DFT results

[DFT-r2SCAN] tetragonal Y2IrH2 [#139]: E_form = -0.8 eV atom⁻¹